Simulation summary

Formula  Symmetry  Case  Functional  E_f [eV]
TiCrN  P4/nmm  neutral v_Cr center, relative to the pure elements, supercell of 24 atoms  DFT-PBEsol  2.75